Calculations on ordered YTa0.5Nb0.5O4 (space group P-4m2, No. 115) (2/2 SL) with MACE-MPA-0 (machine-learned potential) yield a formation energy of -3.3 eV atom⁻¹.

Calculations on Zr2Ta2C2PN (space group P4/mmm, No. 123) (3/3 SL) with MACE-MPA-0 (machine-learned potential) yield a formation energy of -0.8 eV atom⁻¹.

With vdW-DF-C09, we obtain for Li2Ag4SnGe (space group P4/nmm) (2 + 2 superlattice) (remark: doubtful: it includes the strain energy of another functional's geometry) a formation energy of -0.2 eV atom⁻¹.

With MACE-MPA-0 (machine-learned potential), we obtain for ordered Zn0.5Hg0.5HfO3 (space group R32, No. 155) (1/1 SL) a formation energy of -2.6 eV atom⁻¹.

Calculations on LiAgTa2O6 (space group R-3, No. 148) (2/2 SL) with PBEsol yield a formation energy of -2.4 eV atom⁻¹.

With PBEsol, we obtain for VTaC2 (space group R-3m, No. 166) (remark: doubtful: it includes the strain energy of another functional's geometry) a formation energy of -0.6 eV atom⁻¹.

With MACE-MPA-0 (machine-learned potential), we obtain for Sn3S2Se (space group P-3m1, No. 164) a formation energy of -0.4 eV atom⁻¹.

With SevenNet-0 (machine-learned potential), we obtain for LaYAl2O6 (space group R32, No. 155) (1/1 SL) a formation energy of -3.3 eV atom⁻¹.